First-principles data

Formula & System & Theory & Remark & Result \\
\hline
non-crystalline HfO2 (OH coverage 6.7 nm⁻²) carrying the O-Ru(dmpd)* fragment of O-H* + Ru(dmpd)2 → O-Ru(dmpd)* + Hdmpd & reaction Ru(dmpd)* + H2 → RuH(dmpd)* + H* (with that H on an atom that held the fragment), 1.19 nm² cell & r2SCAN+rVV10 & one patch of a glass that a learned potential made; the precursor's own reaction is doubtful & q_Bader of the reacting O atom at the transition state -1.29 e; q_Bader of the reacting Ru atom at the transition state 0.83 e \\
amorphous SiO2 with 4.1 OH per nm² & reaction Mo(MeCp)(CO)2(NO) → Mo(MeCp)(CO)(NO)* + CO (Mo(MeCp)(CO)2(NO) = dicarbonyl(methylcyclopentadienyl)(nitrosyl)molybdenum) at a full inhibitor layer of acetic acid (bound by AcOH + OH* → C2H3O2* + H2O; 3.4 per nm²), less one molecule per cell,, 1.45 nm² cell & r2SCAN+rVV10 & an unconfirmed saddle; one patch of a glass that a learned potential made; the slab has a lower form & q_Bader of the reacting O atom at the transition state -1.68 e; q_Bader of the reacting Mo atom at the transition state 1.49 e; q_Bader of the reacting C atom at the transition state 1.06 e \\